crystal	space group	functional	a-axis length [angstrom]	unit-cell parameter b [angstrom]	lattice constant c [angstrom]	density ρ [g/cm^3]	mean NN distance [angstrom]	interaxial angle β in the conventional cell [°]
Au3Cu2	No. 12	r²SCAN	8.457	4.017	5.902	15.64	2.675	130.5